Computed values

C8H9CuF8N4Sb (space group P4/nmm) / r2SCAN+rVV10 / bulk modulus 38 GPa
CaZnBr4 (space group Cmcm) / r2SCAN+rVV10 / quadrupole coupling size (Zn) 14.7 MHz / highest NQR line (Zn) 4.35 MHz
RbHg2AuCl8 (space group P-1) / r2SCAN+rVV10 / electrons per atom (filled shells, Cl 3p) 5.5 / band centre from the valence band top (filled shells, Cl 3p) -1.64 eV
KZn(HPO4)(H2PO4)·H2O (space group P-1) / HSE06 hybrid DFT / calculated least direct gap 6.52 eV / calculated band gap with spin-orbit coupling 6.52 eV
Ni10GeB3 (space group Fm-3m) / r2SCAN meta-GGA / nearest neighbours (Ni–B) 2.04 Å / nearest neighbours (Ni–Ge) 2.34 Å
La3AuSn3 (space group C2/m) / r2SCAN meta-GGA / energy of formation -0.91 eV/atom
Na4MnO4 (space group P-1) / r2SCAN+U / field gradient Vzz (Mn) 5.07 ×10²¹ V/m² / field gradient's asymmetry (Mn) 0.95 / quadrupole coupling size (Mn) 40.4 MHz / highest NQR line (Mn) 10.8 MHz
LaAuGa5 (space group P4/mmm) / r2SCAN meta-GGA / width of hyperbolic range 0.00 eV / mean interband ε2 from 800 to 2500 nm 47
Li2FeF4 (space group P21/c) / r2SCAN+U / nearest neighbours (Li–F) 1.86 Å / nearest neighbours (Fe–F) 2.01 Å
Cu6IrO8Br (space group Fm-3m) / HSE06 hybrid DFT / sizes of the largest moments within atomic spheres (Cu) 0.72 μB
TlMnBr6 (space group C2/m) / r2SCAN+U+rVV10 / electron mass (at 8° from [101]) 1.6 m_e / electron mass (along b) 4.0 m_e / electron mass (at 7° from [10−1]) 14 m_e
Hf3Co2IrGa3 (space group P-62m) / r2SCAN meta-GGA / quadrupole coupling size (Co) 85.7 MHz / highest NQR line (Co) 18.4 MHz / field gradient Vzz (Ga) 5.69 ×10²¹ V/m² / field gradient's asymmetry (Ga) 0.04 / quadrupole coupling size (Ga) 23.5 MHz / highest NQR line (Ga) 11.8 MHz
GaAlVF6 (space group P312) / r2SCAN+U / shear modulus 14.1 GPa / Young's modulus 38.2 GPa / Poisson ratio 0.35 / density 3.29 g/cm³ / hydrostatic bulk modulus 37.0 GPa / universal anisotropy index 1.3
FrCeCdTe3 (space group Cmcm) / r2SCAN+rVV10 / mean Bader basin volume (Fr) 44.6 Å³ / mean Bader basin volume (Ce) 22.7 Å³ / mean Bader basin volume (Cd) 22.9 Å³ / mean Bader basin volume (Te) 49.2 Å³
Ba3Pt2Ga9 (space group Immm) / r2SCAN meta-GGA / plasma frequency 3.33 eV / rms Fermi velocity 5.08 ×10⁵ m/s / resistivity times mean free path 24.8 ×10⁻¹⁶ Ω m² / lowest plasma frequency 3.11 eV / highest plasma frequency 3.70 eV / resistivity times mean free path along best axis 20.8 ×10⁻¹⁶ Ω m²
BaMg3Au2 (space group P6/mmm) / r2SCAN meta-GGA / volume 24.4 Å³/atom
KF·2H2O (space group Pmc21) / r2SCAN+SOC / valence spin splitting 0.00 meV / conduction spin splitting 0.00 meV
La3Rh4Zn7 (space group C2/m) / r2SCAN meta-GGA / colour CIELAB (L*) 79 / colour CIELAB (a*) 0.00 / colour CIELAB (b*) 1 / colour CIELAB (C*) 1
Sr3LaFe4O12 (space group Im-3m) / r2SCAN+U / states at the Fermi level 0.12 per eV per atom
Sr5Ga6 (space group Cmmm) / r2SCAN meta-GGA / colour CIELAB (L*) 72 / colour CIELAB (a*) 3 / colour CIELAB (b*) 0.00 / colour CIELAB (C*) 3
MnTi5N6 (space group C2/m) / r2SCAN meta-GGA / electrons per atom (filled shells, Mn 3d) 5.3 / band centre from the Fermi level (filled shells, Mn 3d) -3.09 eV / electrons per atom (filled shells, Ti 3d) 2.4 / band centre from the Fermi level (filled shells, Ti 3d) -4.07 eV / electrons per atom (filled shells, N 2p) 4.2 / band centre from the Fermi level (filled shells, N 2p) -5.29 eV
AuSBr (space group P21/c) / r2SCAN+rVV10 / mean electron mass 1.40 m_e
BaRhCuZn (space group R3m) / r2SCAN meta-GGA / unscreened plasma energy of free electrons 4.42 eV / least unscreened plasma energy over polarisations 2.79 eV / lowest plasmon 8.05 eV / plasmonic quality −ε1/ε2 at 633 nm 0.13 / sunlight absorbed by an opaque piece 44 % / daylight through a 10 nm film 32 %
TlAgCrCl6 (space group C2) / HSE06 hybrid DFT / calculated least direct gap 1.05 eV / calculated band gap with spin-orbit coupling 1.00 eV
CePu2O6 (space group P-3m1) / r2SCAN+U / electrons per atom (filled shells, Pu 5f) 4.7 / band centre from the valence band top (filled shells, Pu 5f) -1.24 eV / electrons per atom (filled shells, O 2p) 4.7 / band centre from the valence band top (filled shells, O 2p) -2.55 eV
Mn5AuS8 (space group F-43m) / r2SCAN meta-GGA / absorption of a small sphere in water (400 to 700 nm) 16 μm²/μm³ / absorption of a small sphere in water (700 to 1350 nm) 9.6 μm²/μm³
Cs3RbV2O7 (space group C2/m) / r2SCAN meta-GGA / volume 21.2 Å³/atom
C8H9BF5NS (space group P-1) / r2SCAN+rVV10 / electrons per atom (filled shells, C 2p) 2.5 / band centre from the valence band top (filled shells, C 2p) -5.66 eV / electrons per atom (filled shells, H 1s) 0.7 / band centre from the valence band top (filled shells, H 1s) -4.73 eV / electrons per atom (filled shells, B 2p) 2.2 / band centre from the valence band top (filled shells, B 2p) -2.74 eV
C11H15N5O2 (space group P-1) / r2SCAN+rVV10 / energy above hull 142 meV/atom / cohesive energy 4.76 eV/atom / density 1.47 g/cm³
Sr3Ca5Mn3Fe5O24 (space group P1) / r2SCAN+U / elastic constant (C45) 0.8 GPa / elastic constant (C46) -0.1 GPa / elastic constant (C56) 0.5 GPa
hexagonal CsCuCl3 (space group P6122) / r2SCAN+rVV10 / energy of formation -1.48 eV/atom
KV3O8 (space group P21/m) / r2SCAN meta-GGA / hole mass (along b) 5.0 m_e / hole mass (at 2° from a) 6.4 m_e / hole mass (at 2° from the normal to the ab plane) 26 m_e